Computed values

## Ca$_6$Ga$_2$As$_2$Se$_5$ (No. 160)
r²SCAN+rVV10 results
shear modulus: 36 GPa
Young's modulus: 89 GPa

## hafnon (hafnium(IV) silicate)
DFT-HSE06 results
computed band gap: 7.28 eV
expt.: HfSiO4 (amorphous): band gap 6.0 eV

## Sc3B5Bi (P-3m1)
DFT-r2SCAN results
density: 5.61 g/cm³
cohesive energy: 5.81 eV/atom
states at Fermi level: 0.341 per eV per atom

## Ni$_6$SnSb (No. 25), (010) slab, slab: large
RPBE results
adsorption energy of Cl by RPBE: -0.99 eV

## LiCu$_3$TiS$_4$ (No. 215)
DFT-HSE06 results
energy of the cheapest swap of two unlike atoms: 0.84 eV

## GaV$_5$F$_{24}$ (No. 2)
DFT-HSE06 results
computed band gap with spin-orbit coupling: 2.06 eV

## LuFeB$_2$ (No. 62)
DFT-r2SCAN results
density: 9.45 g/cm³
energy above competing phases: 75 meV/atom
cohesive energy: 5.85 eV/atom
states at Fermi level: 0.28 per eV per atom

## NiPd2AlSi2 (Pnma), neutral Ni vacancy
DFT-r2SCAN results
change of the net moment by a vacancy: 0.00 μB

## SrTh$_3$Sb$_2$ (No. 129)
r²SCAN+rVV10 results
remark: with spin-orbit coupling
energy above competing phases: 32 meV/atom

## Ba$_4$SnO$_6$ (No. 167), (12-32) slab
DFT-r2SCAN results
surface energy: 0.77 J/m2

## Lu3C2 (C2/m)
DFT-r2SCAN results
bulk modulus: 88 GPa

## ZnBe$_3$Se$_4$ (No. 8)
r²SCAN+rVV10 results
energy of formation: -0.89 eV/atom

## BaHf6N9 (P2/m)
DFT-r2SCAN results
density: 9.74 g/cm³
energy above competing phases: 123 meV/atom
cohesive energy: 6.85 eV/atom
states at Fermi level: 0.38 per eV per atom

## Sn$_4$B$_2$O$_{11}$ (No. 3)
DFT-r2SCAN results
bulk modulus: 171 GPa

## Na$_3$SeS$_2$ (No. 150)
r²SCAN+rVV10 results
energy of formation: -1.00 eV/atom

## In$_3$RhO$_6$ (No. 206)
DFT-r2SCAN results
net moment: 0.00 μB/atom